DFT results

With Tersoff (force field), we obtain for Ge3 Si1 (P6̄m2, no. 187) (under uniaxial strain of +3% in the [0001] direction, other dimensions fixed) a lowest zone-centre optic mode frequency (negative when imaginary) of 79.54 1/cm.

With PBEsol+D3(BJ), we obtain for Al1 Bi1 O3 (R3̄, no. 148) ((0001)-plane biaxial strain: +2.4%, cell clamped out of plane) a calculated direct band gap of 3.199 eV.

With PBE+D3(BJ), we obtain for S2 Se1 Te1 V2 (P3m1, no. 156) (at the lattice parameters of Mo₂S₂SeTe) an avg. NN distance rNN of 2.442 Å and a mean distance between the vanadium site and the 6 closest atoms of 2.474 Å.

With revTPSS, we obtain for Al1 Ga3 In2 N6 (Cm, no. 8) a calculated direct band gap of 0.937 eV.

Calculations on Ba1 Ca1 O6 Ti2 (P4/mmm, no. 123) (-1% strain applied along the [001] axis) with DFT-PBE yield a calculated direct band gap of 1.920 eV.

Calculations on Al2 Ga4 N5 P1 (P3m1, no. 156) with DFT-PBE yield a cell parameter a of 3.282 Å, a lattice parameter c of 16.26 Å, a D_calc of 4.749 g/cm^3, an avg. NN distance rNN of 1.977 Å, a min. P–1NN distance of 2.222 Å and a d_max from P to its first coordination shell of 2.387 Å.

Calculations on Ag1 Li1 Se1 (P4/nmm, no. 129) ((001) biaxial strain, ε = -2%) with revTPSS yield a volume per atom of 17.1 Å3/atom.

Calculations on Ge1 N2 O1 Si1 (Cm, no. 8) (-2% strain applied along the [100] axis) with DFT-PBE yield a d_max from O to its first coordination shell of 1.777 Å and a mean transverse normal strain of 0.335 %.